Calculated properties

1. pristine Mo(110) compared with an amorphous Si3N4 surface carrying 4.3 NH2 and 4.3 NH groups per nm², initial uptake of tricarbonyl(cycloheptatriene)molybdenum after the inhibitor butanal (100 Pa; a layer with a one-molecule gap in each cell wherever it stays), 10 Pa precursor partial pressure: transition-state theory on optB88-vdW//r2SCAN+rVV10 (no better than guessing on published processes) (remark: r2SCAN+rVV10 missed its lab check on sticking probabilities; first steps on ideal surfaces, not a film's selectivity; one patch of a glass that a learned potential made; the slab has a lower form; this approach missed its lab check on selectivity; uptake on Mo(110) is rough) log10(R_Mo(110)/R_Si3N4) for uptake at 150 °C -21.4, log10(R_Mo(110)/R_Si3N4) for uptake at 250 °C -17.8, log10(R_Mo(110)/R_Si3N4) for uptake at 350 °C -15.4